First-principles data

We ran rev-vdW-DF2 on the reaction C2H4* → 2 CH2* on Al/Cu-terminated η2-CuAl(001) (axes b < c < a) (remark: not checked against measurements) and found that its surface reaction energy ΔE, each adsorbate in its own cell is 0.38 eV.

We ran PBE0-D3(BJ) on r²SCAN+rVV10 geometries on the reaction Si-OH + CH3OH → Si-OCH3 + H2O of one molecule with one Si-OH bond in amorphous SiO2 with one OH group to six Si (modelled as Si36O75H6) (at one 1.61 Å bond picked as typical, with the attacked Si bonded to 4 O, and the leaving O to 1 H and 1 Si at an angle of 127° to the bond) (remark: the same calculation in r2SCAN+rVV10 missed its lab check on reaction energies; the glass is a bond-switching model) and found that its final-state energy relative to the free reactant molecule and pristine glass (by-product in the gas phase, negative if exoergic) is 0.15 eV.

When the reaction Al(CH3CH(CH2)CH3)2Cl* → Al(CH3CH(CH2)CH3)Cl* + CH3CH(CH2)CH3* on Al-terminated D023-ZrAl3(110) is calculated with rev-vdW-DF2 (remark: this method puts whole depositions too far uphill), the surface reaction energy ΔE, each adsorbate in its own cell is -0.24 eV.

We ran PBE0-D3(BJ) on r²SCAN+rVV10 geometries on the reaction Hf-O + H2S → Hf-SH + H-O of one molecule with one Hf-O bond in amorphous HfO2 (at one 2.28 Å bond picked as typical, with the attacked Hf bonded to 8 O, and the leaving O to 4 Hf at angles of 90°, 97° and 100° to the bond) (remark: the same calculation in r2SCAN+rVV10 missed its lab check on reaction energies; a learned potential made the glass; other bonds change too; the search is unsure in glasses with a metal; the molecule falls apart with no barrier; includes a lasting rearrangement of the glass) and found that its ΔE_rxn (vs. free molecule + empty glass, negative = favourable) is 4.09 eV.

When the reaction CH3N* → CH2N* + H* on Si/Ti-terminated Ti5Si3(0001) is calculated with r²SCAN+rVV10//rev-vdW-DF2 (remark: not checked against measurements; run without spin, with rev-vdW-DF2's change with spin added; the program warned about an electronic state), the surface reaction energy ΔE, each adsorbate in its own cell is -0.69 eV.

When the elementary step cyclo[C(CH2CH)CHCHCHCH]* → cyclo[C(CH2C)CHCHCHCH]* + H* on the Ir(100) surface is calculated with RPBE//rev-vdW-DF2 (remark: not checked against measurements), the surface reaction energy ΔE, each adsorbate in its own cell is -0.10 eV.

We ran rev-vdW-DF2 on the dissociation of adsorbed SiH2I2 into adsorbed SiH2I and I on PF3-precovered Co/Si-terminated CoSi(100) (4.3 PF3/nm²) (1.17 nm² cell) (remark: not checked against measurements) and found that its surface reaction energy ΔE, each adsorbate in its own cell is -0.70 eV.

When the etch step (*Si)(*SiH)SiI2 + I2(g) → (*Si)SiI3 + *SiHI (I2 breaking the Si-Si chain bond; once the site has reacted with 1 HI) on H-terminated Si(110) (one H per surface Si atom) (1.25 nm² cell) is calculated with r²SCAN+rVV10 (remark: not checked against measurements; other bonds change too), the E_rxn (product minus isolated reactants) is -2.76 eV.

When the reaction Si-O + CH3OH → Si-OCH3 + H-O of one molecule with one Si-O bond in organosilicate glass (SiCOH) with 25% of the bridging O atoms replaced by CH2 (Si32C16O48H32 supercell) (at one 1.62 Å bond picked as typical, with the attacked Si bonded to 3 O and 1 C, and the leaving O to 2 Si at an angle of 133° to the bond) is calculated with rev-vdW-DF2 on r²SCAN+rVV10 geometries (remark: the same calculation in r2SCAN+rVV10 missed its lab check on reaction energies; the glass is a bond-switching model), the ΔE_rxn (vs. free molecule + empty glass, negative = favourable) is 1.02 eV.

When the reaction CHOH* → CH* + OH* on Hf/N-terminated HfN(100) is calculated with r²SCAN+rVV10//rev-vdW-DF2 (remark: not checked against measurements), the surface reaction energy ΔE, each adsorbate in its own cell is -1.74 eV.

When the reaction Al(hfac)(CH3)2* → Al(hfac)(CH3)* + CH3* on Rh(100) (hfac: hexafluoroacetylacetonate) is calculated with RPBE//rev-vdW-DF2 (remark: this method puts whole depositions too far uphill), the surface reaction energy ΔE, each adsorbate in its own cell is -0.86 eV.

We ran RPBE//rev-vdW-DF2 on the reaction Zr(CH3O)(MeCp)2(CH3)* → Zr(CH3O)(MeCp)2(CH2)* + H* on Si-terminated ZrSi2(021) (axes c < a < b) (remark: this method puts whole depositions too far uphill) and found that its surface reaction energy ΔE, each adsorbate in its own cell is -0.50 eV.

We ran rev-vdW-DF2 on Mo(NH3)I3* rearrangement to Mo(NH2)(HI)I2* over Mo/N-terminated β-Mo2N(001) (remark: this method puts whole depositions too far uphill; close to its periodic image, so may depend on the cell's size) and found that its surface reaction energy ΔE, each adsorbate in its own cell is 0.79 eV.

When the reaction Al(Me-amd)I* → Al(Me-amd)* + I* on Al-terminated NiAl(100) (Me-amd: N,N'-dimethylacetamidinate) is calculated with RPBE//rev-vdW-DF2 (remark: this method puts whole depositions too far uphill), the surface reaction energy ΔE, each adsorbate in its own cell is 0.02 eV.

We ran r²SCAN+rVV10//rev-vdW-DF2 on the dissociation of adsorbed (CH3)2NNH2 into adsorbed CH3N(CH2)NH2 and H on Co(0001) (remark: not checked against measurements) and found that its surface reaction energy ΔE, each adsorbate in its own cell is -0.15 eV.

We ran rev-vdW-DF2 on the reaction SiCl3N(CH3)2* → SiCl2N(CH3)2* + Cl* on Si-terminated Mo5Si3(110) (remark: not checked against measurements) and found that its surface reaction energy ΔE, each adsorbate in its own cell is -1.64 eV.

When the reaction CH3OH* → CH2OH* + H* on Ru(0001) precovered with 5.9 O per nm² (1.02 nm² cell) is calculated with optB88-vdW//rev-vdW-DF2 (remark: not checked against measurements), the surface reaction energy ΔE, each adsorbate in its own cell is 0.63 eV.

We ran r²SCAN+rVV10//rev-vdW-DF2 on CCCCC* → CCCC* + C* on Al/Co-terminated CoAl(110) (remark: not checked against measurements; the slab's lower magnetic state isn't used) and found that its surface reaction energy ΔE, each adsorbate in its own cell is -0.61 eV.

When the dissociation of adsorbed CH3CCH into adsorbed CH3CC and H on W(110) is calculated with rev-vdW-DF2 (remark: not checked against measurements), the surface reaction energy ΔE, each adsorbate in its own cell is -0.02 eV.

We ran r²SCAN+rVV10//rev-vdW-DF2 on the reaction CH3CH(CH3)NCHCHNC(CH3)CH3* → CH3C(CH3)NCHCH* + CH3CH(CH3)N* on Al-terminated Ni2Al3(10-11) (remark: not checked against measurements) and found that its surface reaction energy ΔE, each adsorbate in its own cell is -0.57 eV.

When the etch step *TaOCl + *Cl → TaOCl2(g) (the Ta is an adatom, and takes Cl from the terrace) on Ta(110) with 4.9 Cl/nm² on the terrace (1.23 nm² cell) is calculated with r²SCAN+rVV10 (remark: not checked against measurements; the open-shell product is less sure), the ΔEr for forming the separated products is 5.26 eV and the E_des(product) is 4.82 eV.

We ran RPBE//rev-vdW-DF2 on the reaction RuH2(PF3)* → RuH2* + PF3* on Al/Ru-terminated RuAl(110) (remark: this method puts whole depositions too far uphill; a ligand is bound by another atom than usual) and found that its surface reaction energy ΔE, each adsorbate in its own cell is -0.07 eV.

When the reaction Ge2H5* + H* → GeH2* + GeH4(g) (elimination from an adsorbed fragment; the group's GeH3 leaves with the other site's H, and its Ge atom bonds to that site) at the two atoms of one dimer (Ge-Ge2H5 and Ge-H) on otherwise H-covered Si(001)-2×1 (2.36 nm² cell) is calculated with rev-vdW-DF2//r²SCAN+rVV10 (remark: not checked against measurements; other bonds change too), the E(separated products) − E(initial state) is 1.41 eV, the reaction energy to the adsorbed products, before desorption is 1.18 eV and the ΔE_des (gaseous product) is 0.24 eV.

When the etch step (*N)SiF3 + CH3F(g) → *N(CH3) + SiF4(g) (CH3F breaking the last Si-N back bond; once the site has reacted with 2 HF) on non-crystalline Si3N4 with areal densities of 4.3 fluorine atoms/nm² and 4.3 NH groups/nm² (at the Si that starts bonded to F at 1.57, F at 1.58, F at 1.58 and N at 1.67 Å, whose 1.67 Å bond breaks, 1.16 nm² cell) is calculated with HSE06-D3(BJ)//r²SCAN+rVV10 (remark: not checked against measurements; its edge-sharing tetrahedra may be unusually reactive; one patch of a glass that a learned potential made; one site of one small amorphous model; the surface is metastable, as it has a lower form), the E(separated products) − E(separated reactants) is -0.56 eV, the reaction energy from separated reactants to adsorbed products is -0.90 eV and the E_des of the gaseous product is 0.34 eV.

When the reaction Si3H8* → SiH3SiH2SiH2* + H* on Si-terminated IrSi(011) (axes b < a < c) precovered with 7.6 Si per nm² (1.57 nm² cell) is calculated with rev-vdW-DF2 (remark: not checked against measurements), the surface reaction energy ΔE, each adsorbate in its own cell is -0.99 eV.

When the reaction cyclo[CCH(O)CHCHCH]* + O* → cyclo[C(O)CCHCHCH]* + OH* on Cu(111) is calculated with optB88-vdW//rev-vdW-DF2 (remark: not checked against measurements), the surface reaction energy ΔE, each adsorbate in its own cell is -0.70 eV.

We ran RPBE//rev-vdW-DF2 on the reaction Ti(C6H6)* → Ti* + C6H6* on Si/Ti-terminated C54-TiSi2(131) (axes a < b < c) (remark: this method puts whole depositions too far uphill) and found that its surface reaction energy ΔE, each adsorbate in its own cell is 1.17 eV.

When the reaction Al-N + HCl → Al-Cl + H-N of one molecule with one Al-N bond in amorphous Al3O3N (at one 1.84 Å bond picked as typical, with the attacked Al bonded to 1 O and 3 N, and the leaving N to 4 Al at angles of 102°, 107° and 118° to the bond) is calculated with r²SCAN on r²SCAN+rVV10 geometries (remark: the same calculation in r2SCAN+rVV10 missed its lab check on reaction energies; a learned potential made the glass; other bonds change too; the search is unsure in glasses with a metal; the molecule falls apart with no barrier; the attacked bond doesn't fully break; includes a lasting rearrangement of the glass), the ΔE_rxn (vs. free molecule + empty glass, negative = favourable) is 2.50 eV.

When the etch step *PH2 + *PH → *P + PH3(g) (PH3 forming from PH2 and a neighbouring PH; once the site has reacted with 3 HCl) on unpassivated InP(110) surface (1.47 nm² cell) is calculated with rev-vdW-DF2//r²SCAN+rVV10 (remark: not checked against measurements; other bonds change too; the initial surface may have a lower form; the reference surface relaxed to a lower form), the E_rxn to the separated products, best site found is 0.88 eV.

When the reaction Si-O + H2 → Si-H + H-O of one molecule with one Si-O bond in amorphous Al2SiO5 (at one 1.62 Å bond picked as typical, with the attacked Si bonded to 5 O, and the leaving O to 1 Si and 2 Al at angles of 93° and 132° to the bond) is calculated with PBE0-D3(BJ) on r²SCAN+rVV10 geometries (remark: the same calculation in r2SCAN+rVV10 missed its lab check on reaction energies; a learned potential made the glass; other bonds change too; the search is unsure in glasses with a metal; the attacked bond doesn't fully break), the ΔE_rxn (vs. free molecule + empty glass, negative = favourable) is 1.49 eV.

We ran r²SCAN+rVV10 on the reaction Si-O + H2 → Si-H + H-O of one molecule with one Si-O bond in x = 1.75 composition of a-SiOₓ modeled by Si40O70 (at one 1.62 Å bond picked as typical, with the attacked Si bonded to 4 O, and the leaving O to 2 Si at an angle of 125° to the bond) (remark: this method missed its lab check on reaction energies; the glass is a bond-switching model) and found that its ΔE_rxn (vs. free molecule + empty glass, negative = favourable) is 1.59 eV.

When the conversion of surface-bound CH3OH to surface-bound CH2OH and one H adatom on Mo(321) with acac preadsorbed at an areal density of 1.8 nm⁻² (1.67 nm² cell, acac: acetylacetonate) is calculated with RPBE//rev-vdW-DF2 (remark: not checked against measurements; the layer has a lower arrangement that the search missed), the surface reaction energy ΔE, each adsorbate in its own cell is -0.04 eV.